DFT (PBE) run on 2H-gallium arsenide, (0001) in-plane biaxial strain of +1.5% finished: ε_⊥ (normal to the (0001) plane) = -0.475 %
PBE+U run on SrGd2Ta2O9 (Cmc21) finished: lattice parameter a = 25.22 Å, unit-cell parameter b = 5.555 Å, c = 5.638 Å
DFT (PBEsol) run on Lu₂YAlO₆ (I4/m, No. 87), lattice parameters set to Lu₂ScAlO₆ values finished: electron band mass = 0.89 mₑ
GFN1-xTB (tight binding) run on Al₃P₂As (P3̄m1, No. 164) (remark: without LO-TO splitting) finished: highest-frequency Γ mode without LO–TO splitting = 281 cm^-1